Computed values

Crystal	Space group	Method	Result
KO4I	I41/a	HSE06@PBE	calculated band gap 4.11 eV
CuNaK₃Cl₆	R-3m	r²SCAN	cell volume per atom 28.1 Å³ per atom